{"compound": "clean Si(001)-2×1, strained by −3.0% in its plane", "system": "reaction Si2H6(g) → SiH3* + SiH3* (dissociative adsorption; the two halves go to facing atoms of two dimer rows) at whichever two nearby dimer atoms give the lowest path (bare Si and bare Si), 2.22 nm² cell", "method": "transition-state theory on rev-vdW-DF2//r2SCAN+rVV10", "remark": "r2SCAN+rVV10 missed its lab check on barriers; a state with two lone dangling bonds may have a lower, spin-polarized form", "log10 of the rate of crossing the barrier in s⁻¹ (from the gas at 1 Torr, per free site, 400 °C)": 1.7, "log10 of the rate of crossing the barrier in s⁻¹ (from the gas at 1 Torr, per free site, 600 °C)": 1.8, "log10 of the rate of crossing the barrier in s⁻¹ (from the gas at 1 Torr, per free site, 800 °C)": 1.9, "log10 of the rate of crossing the barrier in s⁻¹ (from the gas at 1 Torr, per free site, 1000 °C)": 2.0, "log10 of the rate constant of crossing the barrier in s⁻¹ (from the adsorbed state, 400 °C)": 8.2, "log10 of the rate constant of crossing the barrier in s⁻¹ (from the adsorbed state, 600 °C)": 9.1}